Simulation summary

With PET-OMat-S (machine-learned potential), we obtain for NbMo$_{3}$Co$_{3}$ [P$\bar{6}$m2] a bulk modulus of 224 GPa.

With MACE-MPA-0 (machine-learned potential), we obtain for Mn4Fe3CoAl4 [I4mm] a bulk modulus of 132 GPa.

With EAM (force field), we obtain for Co$_{4}$Ni$_{5}$Pt [Amm2] a bulk modulus of 187 GPa.

Calculations on HgZn2S3 [P21] with Stillinger-Weber (force field) yield a bulk modulus of 79 GPa.

With PET-MAD-S 1.6 (machine-learned potential), we obtain for ZrAsS [Immm] a bulk modulus of 95 GPa.

With hybrid DFT (HSE06), we obtain for HgMoNi$_{2}$ [P4/mmm] a bulk modulus of 181 GPa.

Calculations on Ti$_{3}$SnO [Cmcm] with PET-OMat-S (machine-learned potential) yield a bulk modulus of 125 GPa.

With DFT (r2SCAN), we obtain for Hf$_{5}$ZrCO$_{2}$ [Cm] a bulk modulus of 178 GPa.